DFT results

formula, space group, case, method, remark, result
Si, -, "beryllium on a lattice site (Be_{Si}), charge -1, spin 1/2, about Cs symmetry, nucleus: Si with 4 Si at 2.36 to 2.37 Å, 5.8 Å from the atom with the most spin", HSE06, probably depends on the cell's size; the isotropic part lacks core polarization, ²⁹Si isotropic hyperfine coupling constant -9.11 MHz; A_dip(²⁹Si) (A∥ = A_iso + 2A_dip) -4.35 MHz
reaction Ir(CH2CHCHCH2)Cp(g) → Ir(s) + 9/2 C2H2(g) + H2(g), -, -, ωB97M(2) with measured sublimation enthalpies, the same calculation in ωB97M-V missed its lab check, ΔrH(298 K) 8.91 eV
"added Mo atom in organosilicate glass (SiCOH), methyl-to-silicon ratio 2:3", -, "charge state +1, averaged over cells", r2SCAN+rVV10 on r2SCAN geometries, not checked against measurements; the glass is a bond-switching model; a lower path may be missing, migration barrier over 10 Å from the lowest-energy site 1.77 eV
reaction Al(CH3CH(CH2)CH3)3* → Al(CH3CH(CH2)CH3)2* + CH3CH(CH2)CH3* on Al/Sc-terminated Al3Sc(111) precovered with 2.0 acac per nm², -, "2.03 nm² cell, acac: acetylacetonate", harmonic transition-state theory on RPBE//rev-vdW-DF2, "the layer rearranges into a higher form than its reference, and a lower one may exist; may be too fast, as any rise to the separated fragments isn't counted; the reactant is unbound in this method, so this means little", log10 of the forward rate coefficient in s⁻¹ at 200 °C 13.0; log10 of the forward rate coefficient in s⁻¹ at 300 °C 13.1; log10 of the forward rate coefficient in s⁻¹ at 400 °C 13.1
ZnTe, -, "carbon on the zinc site (C_{Zn}), neutral charge state", r2SCAN, -, C self-force constant (same in all directions) 6.0 eV/Å²
single adsorbed cobalt atom on (111)-oriented gold strained 1.5% in biaxial tension, -, -, transition-state theory on PBEsol with r2SCAN+rVV10's prefactor, "not checked against measurements; the prefactor is assumed, and may be tenfold off", adatom-surface atom exchange rate per path at 25 °C 3.5 s⁻¹; adatom-surface atom exchange rate per path at 100 °C 890 s⁻¹; adatom-surface atom exchange rate per path at 250 °C 480000 s⁻¹; adatom-surface atom exchange rate per path at 400 °C 1.6e+07 s⁻¹
one adsorbed Ta atom on a (110)-oriented W substrate compressed by 1.5% along both in-plane directions, -, -, transition-state theory on PBEsol with r2SCAN+rVV10's prefactor, not checked against measurements, jump rate per path along the easiest diffusion direction at 25 °C 0.74 s⁻¹; jump rate per path along the easiest diffusion direction at 100 °C 220 s⁻¹; jump rate per path along the easiest diffusion direction at 250 °C 140000 s⁻¹; jump rate per path along the easiest diffusion direction at 400 °C 5.1e+06 s⁻¹
zinc blende ZnO co-doped with 16.7% Na and 16.7% B on the cation sites, -, "unstressed, disorder represented by a single Zn₃₂Na₈B₈O₄₈ quasirandom cell", r2SCAN+rVV10, -, ECN(Zn) 3.8; mean bond length around Zn 1.960 Å; ECN(B) 3.3; mean bond length around B 1.430 Å; ECN(Na) 3.8; mean bond length around Na 2.193 Å
fourth transition state in the aqueous cleavage of the Ta-O bond of TaO(OH)2-OTaO(OH)2 (a cluster model of Ta2O5) by HO2⁻ (keeping its O-O bond), -, "3 further explicit waters, etchant at 1 mol/L, a path on which the metal first binds the new group; at this point: 2 H transfers", ωB97M-V/SMD//B3LYP-D4, -, Ta-O WBO (bond to leaving group) 0.52; IAO partial charge of the central Ta 1.94 e; partial charge on the leaving oxygen from intrinsic atomic orbital analysis -0.86 e
C, "Fd3̄m, #227", "tin-vacancy complex (Sn_{C}–V_{C}), spin-polarized, total moment 1 μB at charge state +1 and 2 μB at charge state 0", HISS, such values missed their lab check, free-to-bound emission linewidth at 0 K (electron capture in charge state +1) 0.19 eV; luminescence band width at 0 K for capture of a hole by the defect with charge 0 0.18 eV
α-cristobalite SiO2(101) with 2.4 OSiMe3 and 2.4 OH per nm², -, "Br atom (bonded to Ti; one of 4 alike) of intact adsorbed TiBr4, coverage 0.61 per nm²", PBEsol ΔSCF on r2SCAN+rVV10 geometries, not checked against measurements; one of several forms of this termination, ΔBE(Br 3d5/2) vs. Br bonded to Ti in TiBr₄(g) -1.95 eV
Sn substituting for Si at the (113) twin boundary in C54 TiSi2, -, "1.4 solute atoms per nm², with a the shortest axis and c the longest", LAK + Landauer transport, the same calculation in r2SCAN missed its lab check on pure metals' clean boundaries; may not be converged, "solute-induced increase in specific grain boundary resistance 0.080 fΩ m²; RA 1.74 fΩ m²; mean electron reflectivity 51.3 %; area-normalised Landauer conductance, G/A 0.2943 ×10¹⁵ S/m²"
HfSi₂, "Cmcm, #63", "unsupported Ø 1.54 nm nanowire with [001] axial orientation, made, longitudinal transport at 300 K, one 42-atom Hf₁₄Si₂₈ unit per period", RPBE on rescaled r2SCAN geometries, not checked against measurements; partly reconstructed from the ideal cut, ballistic conductance G with a rigid -0.2 eV shift of the Fermi level 9.06 G₀; ballistic conductance G with a rigid -0.1 eV shift of the Fermi level 7.47 G₀; ballistic conductance G with a rigid +0.1 eV shift of the Fermi level 5.11 G₀; ballistic conductance G with a rigid +0.2 eV shift of the Fermi level 6.39 G₀
Al₃V, "I4/mmm, #139", "nitrogen-vacancy pair (Nᵢ–Vac_{V}), D0_22 structure", r2SCAN + defect scattering theory, "not checked against measurements; only the initial slope, as a whole at.% may add far less", orientationally averaged specific residual resistivity (dilute limit) 157 μΩ cm per at.%; dilute-limit defect resistivity per at.% for current along a 186 μΩ cm per at.%; c-axis residual resistivity per atomic percent in the dilute limit 100 μΩ cm per at.%
hydroxylated monoclinic HfO₂ (001) with a bridging OH coverage of 7.6 per nm², -, "ordered monolayer of the aminosilane C8H21NSi (O-H* + R-SiMe2(NMe2) → O-SiMe2R* + HNMe2, R = butyl), Γ = 2.53 molecules nm⁻², 2/cell", r2SCAN+rVV10 on rev-vdW-DF2 geometries, this kind of calculation missed its lab check; such changes were mostly too negative, coating-induced vacuum level shift without band bending -0.30 eV
one Zn atom on free-standing monolayer 1H-WSe2 with a vacancy of one W and three of its Se neighbours (cut from the upper face), -, "where it lands from above, in a periodic sheet of 77 atoms", HSE06+rVV10 on r2SCAN+rVV10 geometries, -, highest occupied molecular orbital (HOMO) energy with respect to the vacuum on the atom's side of the sheet -5.49 eV; lowest unoccupied molecular orbital (LUMO) energy with respect to the vacuum on the atom's side of the sheet -4.53 eV
parallel heterobilayer of CdCl₂ on GaSe with AbbA CaB stacking, -, "stacking order: bottom → top, anions: uppercase, in-plane lattices: strained to match", LDA, not checked against measurements, "VBM relative to the vacuum level above -5.894 eV; EC − E_vac,top -4.104 eV"
reaction W(CH3)* → W* + CH3* on Si-terminated tetragonal WSi2(112) precovered with 4.8 CH per nm², -, 1.24 nm² surface supercell, RPBE//rev-vdW-DF2, "the surface itself rearranges; only an estimate, as no saddle converged", "intrinsic activation energy of the surface step, from the adsorbed reactant 1.51 eV; transition-state destabilization relative to the clean surface, both energies referenced to the gas (positive = less stable) 1.06 eV"
a free-standing (101) film of 8 cation layers cut from polar orthorhombic (Pca21) ZrO2, -, "polar axis c, with 3 × (O replaced by NH) on each face per 37 Å² cell", one-shot HSE06 on r2SCAN+rVV10 orbitals and geometries, not checked against measurements; includes the effect of the field from its faces' net charge; it may have no barrier to the lower form; only metastable, "surface excess energy per unit area, averaged over the top and bottom surfaces and referenced to the crystal and free NH₃ and H₂O at 0 K 2.912 J m-2; total energy referenced to the monoclinic (P21/c) bulk crystal and isolated NH₃ and H₂O at T = 0 K 904.8 meV per cation"
LaF3(0001), -, "ligand transfer F* + TiBr4 → Br* + TiFBr3, which hands Br to a top La atom (originally bonded to 9 F), 1.33 nm² cell", HSE06-D3(BJ)//r2SCAN+rVV10, r2SCAN+rVV10 missed its lab check on barriers; a higher saddle may lie on the way; other bonds change too; the saddle may be that of another motion, "activation barrier relative to the adsorbed state 0.30 eV; ETS relative to the separated reactants -1.23 eV; Ea,rev (from the adsorbed products) 0.71 eV; overall energy barrier, desorption included (largest energy rise from any state to any later state) 1.48 eV"
"(OH + H)/AlN(101̄0) (one Al-OH bond per top Al, one N-H bond per top N)", -, "surface O atom (bonded to 2 H and Al; donating an H bond to Cl, donating an H bond to O; level with the adsorbate-free surface's top heavy atom) beside intact adsorbed BCl3, adsorbed at a surface density of 1.08 × 10¹⁴ per cm²", PBEsol ΔSCF on r2SCAN+rVV10 geometries, "its lab check passed, but had no case like this; the surface is metastable, as it has a lower form; a bond of the surface opens", BE(O 1s) relative to E_vac of the surface prior to adsorption (single-line experimental calibration) 538.54 eV
gas-phase addition of GeH₄ to WO₂Cl₂ to form W(GeH₃O)(OH)Cl₂, -, -, ωB97X-D3(BJ), -, "ΔrS(298 K, 1 bar) -105.0 J/(mol K); reaction zero-point energy change ΔE_ZPE 11.7 kJ/mol"
a free-standing (112) film of 7 cation layers cut from tetragonal (P42/nmc) Hf0.5Zr0.5O2, -, "indexed on a 3.6 × 3.6 × 5.2 Å cell, Hf and Zr in alternate planes, bare", LDA on r2SCAN+rVV10 geometries, not checked against measurements; it may have no barrier to the lower form; only metastable, surface energy per unit area (mean of both faces) 1.84 J m-2; unsigned vacuum potential jump ΔV_vac between opposite faces 0.12 eV
inward diffusion of S at the Cu(100) surface, -, "1.7 S atoms/nm², from its most stable site on the surface to that 2.15 to 4.3 Å deep", r2SCAN+rVV10 + harmonic transition-state theory on rescaled rev-vdW-DF2 geometries and vibrations, not checked against measurements; the saddle leads to a state with a displaced host atom, base-10 logarithm of the rate constant in s⁻¹ at 200 °C -38.8; base-10 logarithm of the rate constant in s⁻¹ at 300 °C -29.8; base-10 logarithm of the rate constant in s⁻¹ at 400 °C -23.6